Computed values

## zinc oxide (10−10)/platinum(001) interface
r2SCAN+rVV10 results
metal–substrate distance: 1.96 Å

## calcium tungstate (001)/nickel(111) interface
r2SCAN+rVV10 results
metal–substrate distance: 1.70 Å

## lanthanum oxide (0001)/gallium(010) interface
r2SCAN+rVV10 results
metal–substrate distance: 1.79 Å

## zinc metatitanate (10−14)/lead(001) interface
r2SCAN+rVV10 results
metal–substrate distance: 2.07 Å

## Ni(001) on Sr-ended SrZrO3(101) (orthorhombic perovskite structure)
r2SCAN+rVV10 results
metal–substrate distance: 2.38 Å

## strontium fluoride (110)/gold(001) interface
r2SCAN+rVV10 results
metal–substrate distance: 2.78 Å

## quartz-type silica(0001)/indium(101) interface
r2SCAN+rVV10 results
metal–substrate distance: 3.46 Å

## magnesium oxide (110)/aluminum(111) interface
r2SCAN+rVV10 results
metal–substrate distance: 2.25 Å

## Si-terminated lanthanum oxyorthosilicate (010)/iron(110) interface
r2SCAN+rVV10 results
metal–substrate distance: 1.75 Å

## strontium molybdate (001)/platinum(111) interface
r2SCAN+rVV10 results
metal–substrate distance: 2.17 Å

## baddeleyite-type zirconia(001)/indium(101) interface
r2SCAN+rVV10 results
metal–substrate distance: 2.21 Å

## lead fluoride (111)/antimony(0001) interface
r2SCAN+rVV10 results
metal–substrate distance: 3.08 Å